First-principles data

r2SCAN+rVV10 shifted to the HSE06 gap gives C15H14BrN3O2S (space group P-1) a principal refractive index at 589 nm (39° from b) of 1.68, a refractive index for 589 nm light polarised at an angle of 35° to the a-axis of 1.98 and a refractive index (589 nm, 32° from c) of 2.33.

r2SCAN+rVV10 shifted to the HSE06 gap gives CH4N4O2 (space group Fdd2) a n (E ∥ a, λ = 589 nm) of 1.84, a refractive index nb at 589 nm of 2.01 and an index of refraction for c-polarized light (589 nm) of 1.58.